Crystal & Case & Functional & Remark & Migration barrier [eV] \\
\hline
zircon (ZrSiO4) & phosphorus diffusing interstitially, path: the lowest for long-range travel along one line, charge -1 & DD-r²SCAN & not checked against measurements & 0.92 \\